DFT results

At the GGA-PBEsol level, the Ti-Ag compound Ti2Ag (I4/mmm) (+2% uniaxial deformation along [100]) shows a lowest zone-centre optic mode frequency (negative when imaginary) of 134.7 1/cm.